Ag$_{2}$HgSiSe$_{3}$Te (Cm), (010)-plane biaxial strain: +0.75%
functional: hybrid DFT (HSE06)
volume: 27.5 Å³/atom

tetragonal Ga2Mn2Y (P4/nmm)
functional: DFT-PBEsol
volume: 17.2 Å³/atom